Calculated properties

Formula & Space group & Case & measured & Method & Remark & Result \\
\hline
Li$_2$AcAlTeSe$_2$S & P1 & - & - & DFT-r2SCAN & - & mean distance from Te to its 3 nearest neighbours 2.722 Å \\
HfCo2Au & P4/mmm & - & - & r²SCAN+rVV10 & - & magnetic moment 0.22 μB per atom \\
PdNiF$_6$ & R$\bar{3}$ & +2.25% shear, axes [0001] and [11$\bar{2}$0] & unstrained PdNiF6 (LiSbF6 type, R-3): saturation moment per atom 0.177 μB (4.2 K, magnetization vs 1/H) & DFT-PBEsol & - & magnetic moment 0.25 μB per atom \\
MgIr2Ga & P4/mmm & -1.5% biaxial strain in the (100) plane & - & PET-OMAD-S (machine-learned potential) & - & energy relative to the unstrained cell 7.555 meV/atom; mean in-plane stress, positive in tension -5.970 GPa \\
TaMoW$_2$ & Fm$\bar{3}$m & - & - & DFT-HSE06 & doubtful: it includes the strain energy of another functional's geometry & formation energy -0.07 eV per atom \\
Sn$_2$GeSi$_5$ & P3m1 & - & - & GFN1-xTB (tight binding) & - & bulk modulus 68 GPa \\
rock-salt RbI & Fm-3m & - & shear modulus 5 GPa, Young's modulus 13.04 GPa (NaCl structure, polycrystal, 298 K, Voigt-Reuss-Hill average of single-crystal constants, from single-crystal elastic constants), C11 25.85 GPa (rock salt, single crystal), C12 3.776 GPa (NaCl type, single crystal, 298 K), C44 2.81 GPa (rock salt, single crystal) & DFT-r2SCAN & - & shear modulus (Hill average) 5.52 GPa; Young's modulus (Hill average) 14.19 GPa; elastic constant C11 27.60 GPa; elastic constant C12 2.74 GPa; elastic constant C44 2.98 GPa \\
CaScCu$_2$Pb$_2$ & P$\bar{3}$m1 & - & - & MACE-MPA-0 (machine-learned potential) & - & formation energy -0.30 eV per atom \\
Cd$_3$Be$_2$SeTe$_4$ & I$\bar{4}$m2 & - & - & DFT-PBEsol & - & bulk modulus 50 GPa \\
open-framework Si (Si24) & - & - & Si (Fd-3m): highest zone-centre phonon 520 cm⁻¹ (Raman scattering) & DFT-PBEsol & without LO-TO splitting & highest zone-center phonon 528 cm⁻¹ \\
Zn$_2$Pb$_2$BiAsSb$_2$ & P1 & - & - & PET-MAD-S 1.6 (machine-learned potential) & - & volume 31.8 Å³ per atom \\
TaRh$_2$B$_4$ & Immm & uniaxial strain ε = -1.5% along [001] & - & r²SCAN+D3(BJ)+SOC & - & volume 9.3 Å³ per atom \\
Hf$_2$SnPtS$_8$ & C2/m & - & - & DFT-HSE06 & - & formation energy -1.03 eV per atom \\
CaPdAu4 & F-43m & - & - & rSCAN & - & density of states within about 0.2 eV of the Fermi level 0.207 states/eV per atom \\
Zr$_5$Li & P4/mmm & - & - & DFT-HSE06 & - & density of states within about 0.2 eV of the Fermi level 0.909 states/eV per atom; shear modulus (Hill average) 33.91 GPa; Young's modulus (Hill average) 85.21 GPa; elastic constant C11 134.3 GPa; elastic constant C12 30.88 GPa; elastic constant C13 44.87 GPa \\
BeCdZn2S4 & R3m & -1.5% biaxial strain in the (0001) plane & - & DSH & - & calculated band gap 3.28 eV \\